{"compound": "Mg2Ge2PSbAs2", "space_group": "C2", "method": "HSE06", "density [g/cm³]": 4.061, "mean distance to the nearest neighbour [Å]": 2.448, "lattice constant a [Å]": 12.58, "lattice constant b [Å]": 6.009, "lattice constant c [Å]": 6.038, "β of the conventional cell [°]": 117.2}
{"compound": "Ca4AgPd3Zn2", "space_group": "C2", "method": "r²SCAN", "density [g/cm³]": 5.472, "mean distance to the nearest neighbour [Å]": 2.762, "lattice constant a [Å]": 9.844, "lattice constant b [Å]": 5.709, "lattice constant c [Å]": 8.625, "β of the conventional cell [°]": 115.9}
{"compound": "MnFe3Co", "space_group": "Cm", "method": "PBEsol", "remark": "doubtful", "density [g/cm³]": 9.309, "mean distance to the nearest neighbour [Å]": 2.406, "mean distance from Co to its 12 nearest neighbours [Å]": 2.428}
{"compound": "NbCrW2Os12", "space_group": "P3m1", "method": "r²SCAN", "density [g/cm³]": 20.20, "mean distance to the nearest neighbour [Å]": 2.665, "lattice constant a [Å]": 5.505, "lattice constant c [Å]": 8.755, "mean distance from Nb to its 12 nearest neighbours [Å]": 2.744, "mean distance from Cr to its 12 nearest neighbours [Å]": 2.708}
{"compound": "ZnCdGaNO2", "space_group": "P2_1", "method": "HSE06", "density [g/cm³]": 6.212, "mean distance to the nearest neighbour [Å]": 1.962, "lattice constant a [Å]": 5.743, "lattice constant b [Å]": 5.385, "lattice constant c [Å]": 5.816, "β of the conventional cell [°]": 119.3}
{"compound": "Zn2SnGeAsSb3", "space_group": "P1", "method": "r²SCAN", "density [g/cm³]": 5.566, "mean distance to the nearest neighbour [Å]": 2.553, "lattice constant a [Å]": 6.104, "lattice constant b [Å]": 6.115, "lattice constant c [Å]": 7.452, "mean distance from Sn to its 4 nearest neighbours [Å]": 2.772}
{"compound": "Nb5V3Pd", "space_group": "Imm2", "method": "r²SCAN", "density [g/cm³]": 8.296, "mean distance to the nearest neighbour [Å]": 2.710, "lattice constant a [Å]": 3.238, "lattice constant b [Å]": 9.417, "lattice constant c [Å]": 9.503, "mean distance from Nb to its 8 nearest neighbours [Å]": 2.772}
{"compound": "La2Lu2Co2Sn5", "space_group": "Cm", "method": "r²SCAN", "density [g/cm³]": 8.353, "mean distance to the nearest neighbour [Å]": 2.763, "lattice constant a [Å]": 13.90, "lattice constant b [Å]": 4.476, "lattice constant c [Å]": 10.78, "β of the conventional cell [°]": 127.4}
{"compound": "MnCoFe4Pt2Pd2Ni2", "space_group": "Pm", "method": "PBEsol", "density [g/cm³]": 11.65, "mean distance to the nearest neighbour [Å]": 2.536, "lattice constant a [Å]": 4.466, "lattice constant b [Å]": 2.642, "lattice constant c [Å]": 12.78, "β of the conventional cell [°]": 90.55}
{"compound": "Ba3Zn2Pb4", "space_group": "C2/m", "method": "PBEsol", "density [g/cm³]": 7.612, "mean distance to the nearest neighbour [Å]": 2.974, "lattice constant a [Å]": 12.91, "lattice constant b [Å]": 4.835, "lattice constant c [Å]": 9.692, "β of the conventional cell [°]": 98.57}
{"compound": "BaCaPt3Cu", "space_group": "R3m", "method": "r²SCAN", "density [g/cm³]": 11.73, "mean distance to the nearest neighbour [Å]": 2.827, "mean distance from Ca to its 16 nearest neighbours [Å]": 3.256, "mean distance from Ba to its 16 nearest neighbours [Å]": 3.258}
{"compound": "La4Ru4AlGa", "space_group": "C2", "method": "r²SCAN", "density [g/cm³]": 7.917, "mean distance to the nearest neighbour [Å]": 2.592, "lattice constant a [Å]": 10.16, "lattice constant b [Å]": 5.930, "lattice constant c [Å]": 7.885, "β of the conventional cell [°]": 111.1}